Crystal  Space group  System  Method  Remark  Result
Ba$_{2}$ScAsO$_{6}$  Fm$\bar{3}$m  substitutional nitrogen on the oxygen site, site fraction 1/24  r²SCAN+rVV10  -  net spin moment of the cell 1 μB; largest spin moment on one atom 0.618 μB
NaLiZnO$_{2}$  C2/m  substitutional cobalt on the lithium site, site fraction 1/6  PBEsol+SOC  -  net spin moment of the cell 2.07 μB; largest spin moment on one atom 1.968 μB; largest orbital moment on one atom, in size 0.147 μB
Ga$_{2}$AlB$_{2}$As$_{5}$  R3m  neutral arsenic vacancy (next to 4 B), 30-atom simulation cell  PBEsol  doubtful  net spin moment of the cell 0.125 μB; largest spin moment on one atom 0.023 μB
Ti₂ZnMnO₆  R3  Cd-for-Zn substitution (Cd_Zn), substituted fraction x = 1/4  r²SCAN+rVV10  -  net spin moment of the cell 20 μB; largest spin moment on one atom 4.241 μB
Ca$_{4}$AsS$_{2}$Cl  I4/mmm  substitutional silicon on the arsenic site, site fraction 1/4  B3PW91  -  net spin moment of the cell 1 μB
tungsten trioxide  Pm$\bar{3}$m  substitutional manganese on the tungsten site, site fraction 1/8  r²SCAN+rVV10  doubtful: the cell isn't fully relaxed  net spin moment of the cell 5 μB; largest spin moment on one atom 2.566 μB
Sr$_{7}$H$_{12}$Br$_{2}$  P$\bar{6}$  neutral bromine vacancy (15-fold site), 63-atom simulation cell  LDA  -  net spin moment of the cell 1.002 μB; largest spin moment on one atom 0.023 μB
geikielite (magnesium titanate)  -  substitutional cadmium on the titanium site, x_Cd = 12.5%  PBEsol  -  net spin moment of the cell 2 μB; largest spin moment on one atom 0.301 μB
alumina  Pm  substitutional tin on the aluminum site (site 6 of 6), site fraction 1/12  TASK  -  net spin moment of the cell 0.998 μB; largest spin moment on one atom 0.418 μB
langasite Ba$_{3}$Fe$_{3}$Si$_{2}$TaO$_{14}$  -  neutral tantalum-on-silicon antisite defect, 46-atom simulation cell  PBEsol  not the ground state  net spin moment of the cell 29 μB; largest spin moment on one atom 3.655 μB
In$_{2}$GaP$_{3}$  Pmn2$_{1}$  neutral gallium-on-phosphorus antisite defect (next to 4 In), 24-atom simulation cell  TM  doubtful  net spin moment of the cell 0.136 μB; largest spin moment on one atom 0.019 μB
KC  I41/acd  P substituting for C, 1 in 16  PBEsol  -  net spin moment of the cell 1 μB; largest spin moment on one atom 0.210 μB
tetragonal strontium molybdate  -  substitutional sodium on the strontium site, site fraction 1/8  r²SCAN  -  net spin moment of the cell 0.995 μB; largest spin moment on one atom 0.065 μB
SnGaMgN₃  Cc  neutral antisite Mg on the Sn sublattice (Mg_Sn), calculated in a cell of 36 atoms  LDA  doubtful: the moment doesn't fit the electron count, so bands are partly filled on this k-mesh  net spin moment of the cell 1.703 μB; largest spin moment on one atom 0.365 μB
Cs$_{2}$AuBi  Cmcm  substitutional tellurium on the bismuth site, site fraction 1/8  r²SCAN+rVV10  doubtful: the moment doesn't fit the electron count, so bands are partly filled on this k-mesh  net spin moment of the cell 0.750 μB; largest spin moment on one atom 0.069 μB
K$_{2}$TeBr$_{4}$I$_{2}$  I4/m  neutral potassium vacancy, 36-atom simulation cell  sX-LDA  doubtful  net spin moment of the cell 1 μB
BaPbHf2O6  Pmm2  N substituting for O (site 4 of 4), 4.17% N  r²SCAN  -  net spin moment of the cell 1 μB; largest spin moment on one atom 0.512 μB
K$_{2}$CdAsH  P2$_{1}$/m  substitutional gallium on the cadmium site, site fraction 1/8  r²SCAN  doubtful  net spin moment of the cell 0.169 μB; largest spin moment on one atom 0.007 μB
Y$_{3}$NbO$_{7}$  C222$_{1}$  neutral niobium vacancy, 44-atom simulation cell  r²SCAN  -  net spin moment of the cell 5 μB; largest spin moment on one atom 0.944 μB
NaSrGaF$_{6}$  P312  substitutional oxygen on the fluorine site, x_O = 16.7%  r²SCAN  -  net spin moment of the cell 1 μB; largest spin moment on one atom 0.840 μB
indium germanate  Fd$\bar{3}$m  substitutional gold on the germanium site, site fraction 1/8  r²SCAN+D3(BJ)-ATM  -  net spin moment of the cell 1 μB; largest spin moment on one atom 0.354 μB
cubic perovskite barium zirconate  -  substitutional phosphorus on the oxygen site, x_P = 8.33%  PBEsol+SOC  -  net spin moment of the cell 0.999 μB; largest spin moment on one atom 0.296 μB; largest orbital moment on one atom, in size 0.019 μB
Ba2SrReO6  R-3  neutral Sr-on-Ba antisite, 30-atom cell  r²SCAN  -  net spin moment of the cell 3 μB; largest spin moment on one atom 0.547 μB
Mg3BN3  P4/mmm  neutral B interstitial, 56-atom cell  r²SCAN+rVV10  -  net spin moment of the cell 1 μB; largest spin moment on one atom 0.065 μB
NpOSe  P4/nmm  substitutional antimony on the selenium site, site fraction 1/8  r²SCAN  -  net spin moment of the cell 26.98 μB; largest spin moment on one atom 3.027 μB
tin disulfide  R$\bar{3}$m  substitutional rhodium on the tin site (site 2 of 2), site fraction 1/12  LDA  doubtful: it relaxed to a cell whose proportions differ from the given one's by over 8%  net spin moment of the cell 0.000 μB; largest spin moment on one atom 0.000 μB
Y3InO6  R-3  Hg substituting for In (site 2 of 2), 1 in 4  TM  -  net spin moment of the cell 1 μB; largest spin moment on one atom 0.153 μB
CsAcS$_{2}$  R$\bar{3}$m  substitutional phosphorus on the sulfur site, site fraction 1/14  TASK  -  net spin moment of the cell 0.992 μB; largest spin moment on one atom 0.353 μB
LaNiO$_{6}$At  P312  neutral interstitial oxygen, 27-atom simulation cell  LDA+U  doubtful: the moment doesn't fit the electron count, so bands are partly filled on this k-mesh  net spin moment of the cell 0.946 μB; largest spin moment on one atom 0.112 μB
In$_{4}$Ga$_{3}$P$_{3}$As$_{4}$  Cm  substitutional titanium on the indium site (next to 3 As and 1 P), site fraction 1/12  LDA  doubtful: the moment doesn't fit the electron count, so bands are partly filled on this k-mesh  net spin moment of the cell 0.774 μB; largest spin moment on one atom 0.731 μB
Rb2CaZn2S4  C2/m  In substituting for Zn, 1 in 8  LDA  doubtful: the moment doesn't fit the electron count, so bands are partly filled on this k-mesh  net spin moment of the cell 0.742 μB; largest spin moment on one atom 0.320 μB
Y$_{6}$ZnGeN$_{8}$  P$\bar{4}$2m  neutral interstitial yttrium, 32-atom simulation cell  r²SCAN  doubtful: the moment doesn't fit the electron count, so bands are partly filled on this k-mesh  net spin moment of the cell 2.185 μB; largest spin moment on one atom 0.102 μB